Computed values

Task: estimate the GGA-PBEsol result for Ba5Mg (P-62m).
Answer: calculated VBM–CBM gap 0.00 eV

Task: estimate the GGA-PBEsol result for ordered HgS0.5Se0.5 (Pmn21) (at the lattice parameters of Cd2SSe).
Answer: calculated VBM–CBM gap 0.00 eV

Q: What does HSE06 hybrid DFT give for KRbAl2Se4 (Pm) (at the lattice parameters of KRbAl2S4)?
A: The calculated VBM–CBM gap is 3.73 eV.

Q: What does GGA-PBEsol give for Be4S3O (Amm2)?
A: The electron effective mass is 0.52 m0.

Task: estimate the r2SCAN meta-GGA result for V2NbSb (Ama2) (at the lattice parameters of Ti2NbSb) (remark: doubtful).
Answer: λ 0.516 and electron MFP at 300 K 2.003 nm

Q: What does r2SCAN meta-GGA give for NbInGa (Cmcm)?
A: The density of electronic states g(E) within roughly 0.2 eV on either side of the Fermi level is 0.327 states/eV per atom.

Q: What does HSE06 hybrid DFT give for ordered CaSe0.8Te0.2 (Immm)?
A: The calculated VBM–CBM gap is 2.62 eV.

Task: estimate the GGA-PBEsol result for SrAg5In (I-4m2).
Answer: enthalpy of formation -0.20 eV/atom

Q: What does PBEsol+D3 give for SrAsH (P21/m)?
A: The volume per atom is 21.0 Å³ per atom.

Q: What does PET-OMAD-S (machine-learned potential) give for PtCu2Al4 (Cmmm)?
A: The polycrystalline shear modulus in the Voigt-Reuss-Hill approximation is 55.28 GPa, the aggregate Young's modulus Y (VRH) is 144.3 GPa, the Poisson's ratio (Hill) is 0.305, the aggregate compressional wave velocity VP is 5.292 km/s, the polycrystalline transverse sound velocity is 2.804 km/s and the Debye temperature from elastic constants is 382.5 K.

Task: estimate the HSE06 hybrid DFT result for HfAl2 (Cmmm).
Answer: lowest ω_opt(Γ) (< 0 if imaginary) 131.7 cm⁻¹

Q: What does M06-SX give for NaInS2 (R3m)?
A: The calculated VBM–CBM gap is 3.02 eV.
Experiment gives NaInS2 (R-3m) a band gap of 2.3 eV.

Q: What does AM05 give for PdCuGa2 (Fm-3m)?
A: The calculated VBM–CBM gap is 0.00 eV.

Q: What does HSE06 hybrid DFT give for FrBiBr6 (R-3) (remark: doubtful)?
A: The mh* (harmonic average over directions) is 2.918 m0.

Q: What does HSE06 hybrid DFT give for VRuCoSi3 (R3m) (+2% equibiaxial strain in (0001))?
A: The volume per atom is 14.1 Å³ per atom.

Q: What does HSE06 hybrid DFT give for Mo5Al (Cmmm) (at the lattice parameters of Nb5Al)?
A: The calculated VBM–CBM gap is 0.00 eV.

Q: What does r2SCAN meta-GGA give for PrYO2 (R-3m) (remark: doubtful: the cell isn't fully relaxed)?
A: The density of electronic states g(E) within roughly 0.2 eV on either side of the Fermi level is 0.603 states/eV per atom, the average vF is 1.347 10⁵ m/s, the spin polarization ratio near the Fermi energy is 71.12 % and the max. atomic spin moment ms is 1.870 μ_B.

Task: estimate the GGA-PBEsol result for TiNiCuSi2 (I-4m2).
Answer: ρλ perpendicular to the c-axis 13.33 10⁻¹⁶ Ω m², ρ0λ along c 14.45 10⁻¹⁶ Ω m², Poisson's ratio (Hill) 0.323, aggregate compressional wave velocity VP 6.686 km/s, polycrystalline transverse sound velocity 3.421 km/s and Debye temperature from elastic constants 486.5 K

Task: estimate the GGA-PBEsol result for ordered Mg0.75Zn0.25O (Pmm2) (+1.5% equibiaxial strain in (001)).
Answer: energy relative to the unstrained structure 2.513 meV atom⁻¹ and average in-plane stress (σxx + σyy)/2 (tensile > 0) 2.519 GPa

Q: What does SG4 give for GeSiCSn (Cc) (remark: without LO-TO splitting)?
A: The maximum zone-center phonon frequency (no LO-TO splitting) is 760 cm⁻¹.

Task: estimate the LDA (VWN) result for TiNbSiC (P-6m2) (at the lattice parameters of TiNbGaC).
Answer: density of electronic states g(E) within roughly 0.2 eV on either side of the Fermi level 0.500 states/eV per atom

Q: What does HSE06 hybrid DFT give for Na2AcLaSe4 (P2/m) (at the lattice parameters of Na2AcYSe4)?
A: The calculated Eg (direct) is 2.932 eV.

Q: What does rVV10 give for BiPTe2I2 (Pm)?
A: The calculated Eg (direct) is 0.718 eV.

Task: estimate the GGA-PBEsol result for SnSi2Ge3 (P3m1).
Answer: Debye temperature from elastic constants 345.8 K

Q: What does HSE06 hybrid DFT give for Cs2KRbPt2C4 (Cm) ((010) biaxial strain, ε∥ = -3%, ε⊥ = 0)?
A: The calculated VBM–CBM gap is 1.68 eV.

Q: What does r2SCAN-L give for Pd2B (Pnnm)?
A: The density of electronic states g(E) within roughly 0.4 eV on either side of the Fermi level is 0.274 states/eV per atom.

Task: estimate the r2SCAN+SOC result for MoPdGa (P-6m2).
Answer: volume per atom 14.9 Å³ per atom

Task: estimate the GGA-PBEsol result for Pt2MgGa (P4/mmm).
Answer: density of electronic states g(E) within roughly 0.2 eV on either side of the Fermi level 0.272 states/eV per atom, polycrystalline shear modulus in the Voigt-Reuss-Hill approximation 58.85 GPa, aggregate Young's modulus Y (VRH) 157.3 GPa, C11 238.6 GPa, C12 92.74 GPa and C13 143.1 GPa

Task: estimate the r2SCAN meta-GGA result for CuAl2-type Ta2Ni ((001) biaxial strain, ε∥ = +3%, ε⊥ = 0).
Answer: avg. NN distance rNN 2.598 Å, min. Ni–1NN distance 2.421 Å and longest center-to-vertex distance in the Ni coordination polyhedron 2.686 Å

Q: What does GGA-PBEsol give for LaRh2Pd4 (I4/mmm)?
A: The volume per atom is 16.6 Å³ per atom.

Q: What does DFT-LDA give for IrWO5 (Amm2) (remark: without LO-TO splitting)?
A: The maximum zone-center phonon frequency (no LO-TO splitting) is 987 cm⁻¹.

Task: estimate the HSE06 hybrid DFT result for ordered AlSb0.5As0.5 (P4/mmm).
Answer: calculated VBM–CBM gap 0.00 eV